RPBE//r²SCAN+rVV10 predicts that the reaction InBr* + 2 F* → In vacancy + InF2Br(g) at a top In atom (originally bonded to 3 O and 3 F) on fluorinated bixbyite In2O3(111) with 3.4 F/nm² (surface unit cell of 1.78 nm²) (remark: not checked against measurements) has a desorption energy of the etch product of 3.36 eV. optB88-vdW//r²SCAN+rVV10 predicts that an inhibitor layer of hexafluoroacetylacetone (enol) (bound by Hhfac + OH* → C5HO2F6* + H2O) on amorphous SiO2 surface with an OH density of 4.1 nm⁻² (1.45 nm² surface unit cell) (remark: r2SCAN+rVV10 missed its lab check on layers' densities and losses; one patch of a glass that a learned potential made; the full layer is unfavourable at 200 °C and 100 Pa; the slab has a lower form; this layer may not form) has a reaction energy per added molecule (from 2.1 to 2.8 per nm²) of 0.25 eV and a reaction energy per added molecule (from 2.8 to 3.4 per nm²) of 0.70 eV. RPBE + transition-state theory with a kT/h prefactor gives regular Al-O bonding site near the all-amorphous interface of Al2O3 on InGaZn4O7 (0.9 Å into the amorphous Al2O3 from interface 1, total charge 0, reaction: Al-O + H2 → Al-H + H-O) (remark: one path at one site in one model; not checked against measurements) a log10 of the zero-point-corrected reverse rate per second (at 125 °C) of 7.3 and a log10 of the zero-point-corrected reverse rate per second (at 400 °C) of 9.8. RPBE ΔSCF on r²SCAN+rVV10 geometries predicts that a C atom (in C6H6N; bonded to H and 2 C; one of 2 alike) of the adsorbed product of the step aniline → NHPh* + H* (aniline dissociates at a bond to H) on Co(0001) (clean surface) (1.19 nm⁻² coverage) (remark: not checked against measurements; the product may have lower forms) has a core-level C 1s binding-energy shift (relative to C bonded to H and 2 C in gaseous aniline, 1.39 and 1.40 Å from its heavy neighbours, after adding the adsorbate-free surface's work function) of -0.40 eV. CCSD(T)//ωB97X-D3(BJ) predicts that the gas-phase dissociative electron attachment e⁻ + SiMe2(NC4H8) → SiMe(NC4H8) + CH3⁻ (ligand: pyrrolidino) (remark: not checked against measurements) has a thermochemical threshold energy at 0 K of 1.93 eV. DD-RSH-CAM predicts that La_Mo in 2H-molybdenum diselenide (remark: a charge may not be stable; this method missed its lab check) has a lowest stable charge of -3 e. ωB97M-V/C-PCM//B3LYP-D4 gives the formation of CH3COOH and SiH(GeH3)(SiH3)(OGeH3) from CH3C(O)OOH and SiH(GeH3)2(SiH3) in aqueous solution (purely implicit solvation in pure water, undissociated molecules at 1 M) (remark: checked against only a few measurements) a Gibbs energy of reaction at 25 °C of -404.6 kJ/mol. r²SCAN+rVV10 gives MoO2Cl2 adsorbed on a full inhibitor layer of 1-hexyne (bound by BuCCH → C6H9* + ½ H2; 5.6 per nm²) on clean (100) surface of TiN (1.78 nm² surface unit cell) a shortest distance from the molecule's Mo to an inhibitor's H of 3.17 Å, a height of the precursor's Mo above the undisturbed layer's top heavy atom of 2.2 Å and a net Bader charge of the adsorbed molecule of -0.27 e. rev-vdW-DF2//r²SCAN+rVV10 predicts that the reaction In(CH3)3(g) + H* → In(CH3)2* + CH4(g) (exchange with a surface group; the molecule's C atom bonds to the surface group's H atom, and the rest of the molecule stays on the surface) at a surface N adatom on InN(0001)-2×2, N adatom structure, H-covered (surface cell area 1.30 nm²) (remark: not checked against measurements) has an activation barrier (from the adsorbed state) of 0.99 eV, a transition-state energy (relative to the separated reactants) of 0.52 eV, a reverse barrier (from the adsorbed products) of 1.50 eV and an overall barrier (largest rise from any state to a later one, desorption included) of 0.99 eV. r²SCAN-D4//PBE0-D3(BJ) predicts that the gas-phase reaction GeCl3(NH2) → GeCl2(NH2) + Cl has a bond dissociation enthalpy at 298 K of 364.6 kJ/mol. PBE0-D3(BJ)//ωB97X-D3(BJ) predicts that the gas-phase dissociative electron attachment e⁻ + Mo(O)MeCl → MoOCl + CH3⁻ (remark: not checked against measurements) has a thermochemical threshold energy at 0 K of 2.84 eV. RPBE ΔSCF on r²SCAN+rVV10 geometries predicts that an O atom (in CO; bonded to C) of reacted CO2 (split into O (on Al and Ni) and CO (on Ni)) on bare NiAl(110) (coverage 1.08 per nm²) (remark: not checked against measurements; other products may be lower) has a core-level O 1s binding-energy shift (relative to O bonded to C in gaseous CO2, after adding the adsorbate-free surface's work function) of -4.25 eV. LAK on r²SCAN geometries gives a Zn atom (neighbours O at 1.91, 1.95, 1.98 and 2.02 Å; H at 1.76 Å; nearest metal Zn at 2.89 Å; 1.76 Å from the defect) at interstitial H (charge 0; as H on metal; nearest metals Zn at 1.8 Å, Zn at 2.4 Å, Ga at 2.4 Å, In at 2.5 Å and In at 2.9 Å) in InGaZnO4 with an amorphous structure (remark: a learned potential made the glass; this form is never the stable one in HSE06) a net s spin on the atom (in its PAW sphere) of -0.014 electrons, a net p spin on the atom (in its PAW sphere) of -0.010 electrons and a net d spin on the atom (in its PAW sphere) of 0.091 electrons. harmonic transition-state theory on r²SCAN+rVV10//rev-vdW-DF2 gives the elementary step MoCl5* → MoCl4* + Cl* on NH-covered Mo(110) with 5.3 preadsorbed NH per nm² (1.12 nm² surface supercell) (remark: the same calculation in rev-vdW-DF2 missed its lab check on clean surfaces' barriers; the layer rearranges into a higher form than its reference, and a lower one may exist; an adsorbed state may be short-lived; it may split as it lands; may be too fast, as any rise to the separated fragments isn't counted; further bonds break past the saddle) a log10 of the forward rate constant in s⁻¹ (200 °C) of 11.8, a log10 of the forward rate constant in s⁻¹ (300 °C) of 11.9 and a log10 of the forward rate constant in s⁻¹ (400 °C) of 12.0. rev-vdW-DF2 gives an adlayer of NH on N-terminated ε-TaN(10-11) (1.12 nm² cell) (remark: not checked against measurements) a mean formation energy per adsorbate (0.9 per nm², against NH3(g) and H2(g)) of -1.63 eV, a mean formation energy per adsorbate (3.6 per nm², against NH3(g) and H2(g)) of -1.57 eV, a mean formation energy per adsorbate (4.5 per nm², against NH3(g) and H2(g)) of -1.31 eV, a mean formation energy per adsorbate (7.1 per nm², against NH3(g) and H2(g)) of -0.82 eV and a mean formation energy per adsorbate (8.0 per nm², against NH3(g) and H2(g)) of -0.58 eV. DFT (r2SCAN) predicts that antipolar o-HfO2 (Pbca) containing 3.12% Al and 3.12% Gd on a cation basis plus compensating V_O on 1.56% of the O sublattice (σ = 0, single SQS configuration, Hf30AlGdO63) (remark: not checked against measurements) has an energy relative to the polar Pca21 phase of -15.1 meV per formula unit. transition-state theory on optB88-vdW//r²SCAN+rVV10 (no better than guessing on published processes) predicts that the initial uptake of tricarbonyl(trimethylenemethane)ruthenium after the inhibitor hexafluoroacetylacetone (enol) (100 Pa; a full layer wherever it stays) on clean TiN(100) vs. a-SiO2 with 4.1 OH/nm² (partial pressure of the precursor: 10 Pa) (remark: r2SCAN+rVV10 missed its lab check on sticking probabilities; first steps on ideal surfaces, not a film's selectivity; one patch of a glass that a learned potential made; the limits are for a further step that takes 1 s or no time; the reference surface relaxed to a lower form; the slab has a lower form; this approach missed its lab check on selectivity; uptake on TiN(100) may be too low) has a lower limit of log10 of the uptake rate on TiN(100) over that on SiO2 (250 °C) of -34.0, a lower limit of log10 of the uptake rate on TiN(100) over that on SiO2 (350 °C) of -28.6, a upper limit of log10 of the uptake rate on TiN(100) over that on SiO2 (250 °C) of -31.7 and a upper limit of log10 of the uptake rate on TiN(100) over that on SiO2 (350 °C) of -24.7. HSE06 + Boltzmann transport with a constant relaxation time predicts that orthorhombic Tl11Cd2Cs5 (space group Amm2) (structure optimized with r2SCAN, axes chosen so that b > c > a) (remark: the same calculation in r2SCAN missed its lab check on Hall coefficients for a constant mean free path; so anisotropic that a polycrystal's value can lie far from the mean) has an ordinary weak-field Hall coefficient at 295 K (negative if electron-like) (field along a) of 149 ×10⁻¹⁰ m³/C, an ordinary weak-field Hall coefficient at 295 K (negative if electron-like) (field along b) of 34.3 ×10⁻¹⁰ m³/C, an ordinary weak-field Hall coefficient at 295 K (negative if electron-like) (field along c) of 31.6 ×10⁻¹⁰ m³/C and an ordinary weak-field Hall coefficient at 295 K (negative if electron-like) (averaged over directions) of 71.8 ×10⁻¹⁰ m³/C. HSE06 on r²SCAN+rVV10 geometries gives polar orthorhombic (Pca21) Hf0.5Zr0.5O2 with Ca on 3.12% of the cation sites, compensating vacancies on 1.56% of the O sites and uncompensated vacancies on 1.56% of the O sites (stress-free, one quasi-random Zr16Hf15CaO62 cell, uniform polarization reversal through the tetragonal structure) (remark: not checked against measurements) a switching barrier of 47.4 meV per formula unit. LAK on r²SCAN geometries gives an O atom (bonded to 1 In and 3 Zn; 2.77 Å from the defect) at interstitial H (charge -1; as a hydroxyl; nearest metals Zn at 2.4 Å, Zn at 2.5 Å, In at 2.7 Å, Zn at 2.9 Å and Zn at 3.3 Å) in amorphous In-Ga-Zn oxide (In:Ga:Zn = 5:1:6) (remark: such values missed their lab check; a learned potential made the glass; it may ionize in a larger cell; metals trap two of the electrons, and in HSE06 such forms are almost never as stable as charge +1) a quadrupole coupling C_Q of ¹⁷O of 1.39 MHz. PBEsol (partly with r²SCAN force constants) + T-matrix and Boltzmann transport predicts that a vacancy on C's site in 3C-SiC (space group F-43m) (charge +2, no free-carrier scattering, 1e20 defects/cm³) (remark: the same calculation in r2SCAN missed its lab check on dopants that give free carriers; the defect's scattering is probably a little low; from a small supercell, whose images affect the defect strongly; a lower structure may have been missed; this charge state may not be the stable one) has a mean phonon-defect scattering rate (2 THz) of 0.40 ns⁻¹, a mean phonon-defect scattering rate (3 THz) of 2.7 ns⁻¹, a mean phonon-defect scattering rate (4 THz) of 16 ns⁻¹, a mean phonon-defect scattering rate (6 THz) of 270 ns⁻¹, a mean phonon-defect scattering rate (8 THz) of 120 ns⁻¹ and a mean phonon-defect scattering rate (12 THz) of 98 ns⁻¹. LC-ωPBE-D3(BJ)/SMD//B3LYP-D4 predicts that the aqueous oxidation of the Si-Si bond of SiH3-SiH3 (a cluster model of silicon) by H2O2 with HF (microsolvated by 3 additional waters, 1 M etchant with its components preassociated, oxidation in a single step) (remark: this method missed its lab check; the change with temperature is unreliable) has a log10 of the Eyring rate per bond in s⁻¹ (80 °C, 1 mol/L of preassociated etchant) of -10.9. hybrid DFT (HSE06) gives a near-interface hydrogen interstitial in SiO2/Si(001) model 2 (0.1 Å into Si from interface 2, 2 Si bonds at q = +1, 1 Si bonds at q = -1) (remark: one site in one model; its depth differs with its charge) a net spin moment (charge state -1) of 0.00 μB, a length of the H atom's shortest bond, to Si (charge state -1) of 1.651 Å and an intrinsic atomic orbital (IAO) charge of the H atom (charge state -1) of -0.23 e. hybrid DFT (HSE06) predicts that H adatom on a freestanding 1T-phase ZrSe2 monolayer (remark: depends on the cell's size; the same atoms are lower as another defect; a charge is only barely stable; such values missed their lab check) has a transition level above valence band (0/-1) of 1.11 eV, a transition level below conduction band (0/-1) of 0.09 eV and a transition level relative to the vacuum level (0/-1) of -5.07 eV.